We ran EAM (force field) on Ta2Al3 (Cmcm, #63) (at 20 GPa) (remark: doubtful: it relaxed to a cell whose proportions differ from the given one's by over 8%) and found that its volume is 15.4 Å³/atom.